Computed values

Task: estimate the r2SCAN result for Re<sub>2</sub>N (P6<sub>3</sub>/mmc, No. 194).
Answer: cell volume per atom 11 A^3/atom

Task: estimate the r2SCAN+rVV10 result for In2V3Cl8 (C2/m).
Answer: cell volume per atom 26 A^3/atom

Task: estimate the r2SCAN result for La3Fe2Sb6 (Cmme).
Answer: cell volume per atom 27 A^3/atom

Q: What does r2SCAN+rVV10 give for GaOF (Pnma, No. 62)?
A: The cell volume per atom is 11 A^3/atom.

Task: estimate the r2SCAN result for Na<sub>2</sub>PdC<sub>2</sub> (P-3m1, No. 164).
Answer: cell volume per atom 18 A^3/atom

Task: estimate the r2SCAN result for LuTh<sub>2</sub>SiC (Cmcm, No. 63).
Answer: cell volume per atom 23 A^3/atom

Q: What does r2SCAN give for CaTi(BO<sub>3</sub>)<sub>2</sub> (R-3, No. 148)?
A: The cell volume per atom is 10 A^3/atom.

Task: estimate the LAK result for Mg3Si6As8 (R-3m).
Answer: cell volume per atom 24 A^3/atom

Q: What does r2SCAN give for Mg<sub>2</sub>NiB<sub>6</sub> (Pbam, No. 55)?
A: The cell volume per atom is 9 A^3/atom.

Q: What does r2SCAN give for PrO(NO<sub>3</sub>) (P-62c, No. 190)?
A: The cell volume per atom is 13 A^3/atom.

Task: estimate the r2SCAN result for Hf23Ti8MoO64 (Cm).
Answer: cell volume per atom 11 A^3/atom

Task: estimate the r2SCAN result for CoHfN<sub>2</sub> (P3m1, No. 156).
Answer: cell volume per atom 12 A^3/atom